Computed values

Compound & Symmetry & Case & Theory & Result \\
\hline
BaMgSe2 & No. 166 & - & PBE & enthalpy of formation -1.54 eV per atom \\
Ge4Si5Sn3 & No. 156 & -1.5% equibiaxial strain in (0001) & PBE & mean atomic volume 24.7 Å^3/atom \\
CoCuPt & No. 156 & +1.5% equibiaxial strain in (0001) & PBE & mean atomic volume 13.4 Å^3/atom \\
O6Sn5Zn & No. 8 & - & PBEsol & mean distance between the tin site and the 5 closest atoms 2.511 Å \\
Cd2SeTe & No. 156 & +3% equibiaxial strain in (0001) & bond-order (force field) & strain-induced change in total energy 14.06 meV per atom; mean in-plane normal stress in the tension-positive convention 2.347 GPa \\
CoInSeTe & No. 156 & - & PBEsol & DOS near EF (about ±0.2 eV) 0.438 states/eV per atom; average band velocity magnitude at EF 4.226 10⁵ m/s \\
Al2O6PbZr & No. 44 & -1.5% equibiaxial strain in (010) & SevenNet-l3i5 (machine-learned potential) & strain-induced change in total energy 4.212 meV per atom; mean in-plane normal stress in the tension-positive convention -4.199 GPa \\
BGaP2 & No. 187 & - & rev-vdW-DF2 & bulk modulus B0 50 GPa \\
NbS4V & No. 187 & - & LDA & DOS near EF (about ±0.2 eV) 0.862 states/eV per atom; maximum site-projected spin moment 0.476 Bohr magnetons \\
gamma-H2Mg & - & initial structure: Pbcn & r2SCAN & static dielectric constant κ 9.9 \\
Ge2Pd3Pt2Sn3 & No. 156 & at p = 6 GPa & r2SCAN & ΔV/V0 -5.245 % \\
Hf2AgCd & P4mm & - & PET-OMAD-S (machine-learned potential) & enthalpy of formation -0.13 eV per atom \\